c-Si, pair made of a Pt substitutional and interstitial C, charge -1, spin 1/2, about Cs symmetry, nucleus: Si with 4 Si at 2.34 to 2.36 Å, 5.27 Å from the atom with the most spin, mean of 2 alike
functional: PBEsol on HSE06 geometries
remark: another electronic state than HSE06's
net spin on the atom (in its Voronoi cell): 0.005 electrons